PtZnO2 in P4/nmm, tetragonal
functional: rev-vdW-DF2
E_f: -0.64 eV per atom

PbGeHf2O6 in P4/mmm, tetragonal
functional: SevenNet-l3i5 (machine-learned potential)
E_f: -2.35 eV per atom